When full-Heusler Fe2TiGe (temperature: 300, bands: hse06, carriers: electrons, doping: 19) is calculated with strained cells' levels (r2SCAN, without spin-orbit coupling), the CBM deformation potential E_def is 2.0 eV.